Computed values

orthorhombic Si2CSn (Pmm2)
functional: DFT (PBE)
calculated band gap: 0.00 eV

trigonal VSnS3Se (P3m1)
functional: PBE+D3(BJ)
enthalpy of formation: -0.59 eV/atom